Simulation summary

DFT-PBEsol run on CO2 [P6222] finished: energy relative to the C2 structure = 247.7 meV/atom
DFT-r2SCAN run on fluorite-type SiO2 [Fm-3m] (remark: doubtful: it includes the strain energy of another functional's geometry) finished: energy relative to the C2 structure = 1276 meV/atom